* GaPd₃Sn₂Sr₃ in No. 38: LDA (remark: doubtful: it includes the strain energy of another functional's geometry) mixing enthalpy with respect to P6̄2m SrPdGa and P6̄2m SrPdSn 6.023 meV atom⁻¹